Calculated properties

| Formula | Space group | Case | Theory | Remark | Result |
|---|---|---|---|---|---|
| rhombohedral LaAlO3 | R-3c | V substituting for La, 1 in 8 | PBEsol | - | cell spin magnetic moment 2 μ_B; maximum local spin moment 1.571 μ_B |
| orthorhombic Rb₂PdF₃Br | Amm2, No. 38 | neutral Pd-site vacancy (V_Pd), supercell of 28 atoms | r2SCAN | - | cell spin magnetic moment 2 μ_B; maximum local spin moment 0.518 μ_B |
| triclinic Al₂PAs | P1, No. 1 | Si dopant on an As site (Si_As) (site 4 of 4), 1 out of 8 | PBEsol | doubtful: it relaxed to a cell whose proportions differ from the given one's by over 8% | cell spin magnetic moment 0.556 μ_B; maximum local spin moment 0.084 μ_B |
| rhombohedral Ti₄CrN₅ | R3̄m, No. 166 | neutral Cr-site vacancy (V_Cr), supercell of 40 atoms | HSEsol | - | cell spin magnetic moment 7.204 μ_B; maximum local spin moment 2.351 μ_B |
| GaAl2N3 | P4/nmm | O substituting for N (next to 5 Al and 1 Ga), 1 in 24 | SOGGA | doubtful | cell spin magnetic moment 0.062 μ_B; maximum local spin moment 0.013 μ_B |
| monoclinic In₃AlAs₄ | Cm, No. 8 | Fe dopant on an Al site (Fe_Al) (site 2 of 2), 1 out of 6 | PBEsol | doubtful: the moment doesn't fit the electron count, so bands are partly filled on this k-mesh | cell spin magnetic moment 4.679 μ_B; maximum local spin moment 3.279 μ_B |
| CuBS2 | I-42d | Pb substituting for Cu, 10% Pb | PBEsol | doubtful | cell spin magnetic moment 0.178 μ_B; maximum local spin moment 0.015 μ_B |
| orthorhombic GeO₂ (germanium(IV) oxide) | Ima2, No. 46 | B dopant on a Ge site (B_Ge), 1 out of 12 | r2SCAN | - | cell spin magnetic moment 1 μ_B; maximum local spin moment 0.421 μ_B |
| orthorhombic Cs₂GeAs₂ | Ibam, No. 72 | S dopant on an As site (S_As), 1 out of 12 | r²SCAN+rVV10 | - | cell spin magnetic moment 1 μ_B; maximum local spin moment 0.193 μ_B |
| eulytine-type bismuth orthogermanate | - | Ru dopant on a Bi site (Ru_Bi), 1 out of 8 | rev-vdW-DF2 | - | cell spin magnetic moment 0.999 μ_B; maximum local spin moment 0.804 μ_B |
| ilmenite nickel titanium trioxide | R3̄, No. 148 | Cu dopant on a Ni site (Cu_Ni), with 12.5% copper | DD-r²SCANH | not the ground state; doubtful | cell spin magnetic moment 15 μ_B |
| CsCuC2 | P42/mmc | P substituting for C, 1 in 16 | GAM | - | cell spin magnetic moment 1 μ_B; maximum local spin moment 0.236 μ_B |
| monoclinic Ga₄SeS₃ | C2/m, No. 12 | Pb dopant on a Ga site (Pb_Ga) (site 4 of 4), 1 out of 24 | LDA | doubtful | cell spin magnetic moment 0.000 μ_B; maximum local spin moment 0.000 μ_B |
| tetragonal RbAgI₂ | I4̄m2, No. 119 | neutral interstitial Ag (Agᵢ), supercell of 36 atoms | r2SCAN | doubtful: the moment doesn't fit the electron count, so bands are partly filled on this k-mesh | cell spin magnetic moment 0.750 μ_B; maximum local spin moment 0.165 μ_B |
| rhombohedral CdBi₂PbO₆ | R3, No. 146 | N dopant on an O site (N_O) (site 1 of 2), 1 out of 24 | HISS | - | cell spin magnetic moment 1 μ_B; maximum local spin moment 0.772 μ_B |
| trigonal LaAgCdP₂ | P3m1, No. 156 | Ni dopant on an Ag site (Ni_Ag), 1 out of 9 | WC | doubtful: the k-mesh, or the interpolation on it, may be too coarse | cell spin magnetic moment 0.499 μ_B; maximum local spin moment 0.273 μ_B |